Simulation summary

crystal & space group & case & functional & remark & result \\
\hline
MgScPtRh & F-43m & - & AM05 & doubtful: the average over energy may be far from the value at the Fermi level itself, and can even change the other way & density of states within about 0.2 eV of the Fermi level 0.489 states/eV per atom \\
cubic LuN$_{4}$Zr$_{3}$ & Pm-3m & - & WC & - & density of states within about 0.2 eV of the Fermi level 0.273 states/eV per atom \\
trigonal Pt$_{2}$S$_{2}$Te$_{4}$Zr & P3m1 & +2.25% (0001) biaxial strain & r2SCAN+rVV10+SOC & - & density of states within about 0.2 eV of the Fermi level 0.438 states/eV per atom; energy relative to the unstrained cell 9.798 meV/atom; mean in-plane stress, positive in tension 2.867 GPa \\
rhombohedral In$_{5}$N$_{4}$P & R3m & pressurized to 10 GPa & r2SCAN & - & density of states within about 0.2 eV of the Fermi level 0.060 states/eV per atom \\